Computed values

Compound	System	Functional	CuS kinetic energy perpendicular to the surface at 118.97 fs [eV]	CuS kinetic energy perpendicular to the surface at 146.37 fs [eV]	CuS kinetic energy perpendicular to the surface at 176.28 fs [eV]
initially adsorbate-free Cu(111) slab with S added at an areal density of 1.5 nm⁻²	recoil ejection of CuS from the surface, kick along the outward normal to the group CuS as a whole with ligands that it shared with its neighbours, which has 9 Cu-Cu and 2 S-Cu bonds to the surface and whose Cu lies 1.60 Å below the highest atom, 0.66 nm² cell at 0 K, one trajectory after a recoil of 9.019 eV	r2SCAN molecular dynamics	1.94	1.55	1.29